hybrid DFT (HSE06) predicts that substitutional Pt on the Ga site (Pt_Ga) in IGZO (P2/m) (ordered cations, spin moment of 0 μB in the +1 charge state and 1 μB in the 0 charge state) (remark: such barriers missed their lab check, and real ones can be far lower) has a classical capture barrier from the configuration-coordinate curves (electron capture at charge +1) of 0.08 eV, a Marcus capture barrier (electron capture at charge +1) of 0.08 eV, a classical capture barrier from the configuration-coordinate curves (hole capture at charge 0) of 0.02 eV and a Marcus capture barrier (hole capture at charge 0) of 0.01 eV. HISS predicts that substitutional Mg on the Si site (Mg_Si) in 4H-silicon carbide (Si(k) site, total magnetization 1 μ_B (q = -1) and 0 μ_B (q = -2)) (remark: from an extrapolated curve; such barriers missed their lab check, and real ones can be far lower) has a classical capture barrier from the configuration-coordinate curves (hole capture at charge -2) of 0.65 eV. hybrid DFT (HSE06) gives substitutional vanadium on the Hf site in monoclinic hafnia (P2_1/c) (M_tot = 1 μ_B at q = 0, M_tot = 2 μ_B at q = -1) (remark: from an extrapolated curve; such barriers missed their lab check, and real ones can be far lower) a classical capture barrier from the configuration-coordinate curves (electron capture at charge 0) of 0.87 eV. hybrid DFT (HSE06) predicts that a Re substitutional (Re_Si) in silicon-I (M_tot = 1 μ_B at q = 0, M_tot = 0 μ_B at q = -1) (remark: such barriers missed their lab check, and real ones can be far lower) has a classical capture barrier from the configuration-coordinate curves (electron capture at charge 0) of 1.60 eV, a Marcus capture barrier (electron capture at charge 0) of 1.68 eV and a Marcus capture barrier (hole capture at charge -1) of 0.78 eV. DD-r2SCAN gives the vacancy-Be pair (V_Al–Be_Al) in 2H-aluminum nitride (net magnetization 1 μB (q = +1), 0 μB (q = 0), metastable geometry for q = +1) (remark: the same atoms are lower as another defect; may be a broken-symmetry spin state; the spin is unsure; the carrier changes its orbital on the way; from an extrapolated curve; such barriers missed their lab check, and real ones can be far lower) a classical capture barrier from the configuration-coordinate curves (hole capture at charge 0) of 0.00 eV. HISS gives interstitial Ru in alpha-Al2O3 (R-3c) (net spin 2 μB at charge 0 and 1 μB at charge -1) (remark: the spin is unsure; a lower electronic state was found; one charge is never the lowest (negative U); one vibration describes it poorly; such barriers missed their lab check, and real ones can be far lower) a classical capture barrier from the configuration-coordinate curves (electron capture at charge 0) of 0.55 eV. DFT (r2SCAN) predicts that substitutional S on the O site (S_O) in monoclinic zirconium dioxide (O site with Zr coordination number 3 and average bond distance 2.09 Å, supercell moment 0 μB for charge +6, 1 μB for charge +5, metastable atomic arrangement for charge +5) (remark: it has rearranged away from the named sites; one charge is never the lowest (negative U); an unsure charge correction; from an extrapolated curve; such barriers missed their lab check, and real ones can be far lower) has a classical capture barrier from the configuration-coordinate curves (electron capture at charge +6) of 0.02 eV and a Marcus capture barrier (electron capture at charge +6) of 0.01 eV. hybrid DFT (HSE06) predicts that substitutional W on the Ga site (W_Ga) in zinc-blende gallium phosphide (M_tot = 1 μ_B at q = 0, M_tot = 0 μ_B at q = -1) (remark: such barriers missed their lab check, and real ones can be far lower) has a classical capture barrier from the configuration-coordinate curves (electron capture at charge 0) of 1.22 eV and a Marcus capture barrier (electron capture at charge 0) of 1.21 eV. DD-r2SCAN gives substitutional Ir on the Si site (Ir_Si) in beta-silicon nitride (M_tot = 1 μ_B at q = -4, M_tot = 0 μ_B at q = -5) (remark: an unsure charge correction; such barriers missed their lab check, and real ones can be far lower) a classical capture barrier from the configuration-coordinate curves (electron capture at charge -4) of 0.00 eV and a Marcus capture barrier (electron capture at charge -4) of 0.00 eV. DD-r2SCAN gives substitutional W on the Ga site (W_Ga) in α-gallium nitride (M_tot = 0 μ_B at q = +3, M_tot = 1 μ_B at q = +2) (remark: from an extrapolated curve; such barriers missed their lab check, and real ones can be far lower) a classical capture barrier from the configuration-coordinate curves (electron capture at charge +3) of 0.83 eV. DD-r2SCAN gives W on Si's site in zinc-blende SiGe (F-43m) (an ordered alloy, net spin 2 μB at charge 0 and 1 μB at charge -1) (remark: the same atoms are lower as another defect; the spin is unsure; such barriers missed their lab check, and real ones can be far lower) a classical capture barrier from the configuration-coordinate curves (electron capture at charge 0) of 0.00 eV and a Marcus capture barrier (electron capture at charge 0) of 0.00 eV. DD-r2SCAN predicts that the O-H pair (O_i–H_i) in α-quartz silica (net magnetization 1 μB (q = 0), 0 μB (q = -1), metastable geometry for q = -1) (remark: such barriers missed their lab check, and real ones can be far lower) has a classical capture barrier from the configuration-coordinate curves (electron capture at charge 0) of 1.84 eV, a Marcus capture barrier (electron capture at charge 0) of 1.01 eV and a Marcus capture barrier (hole capture at charge -1) of 0.50 eV.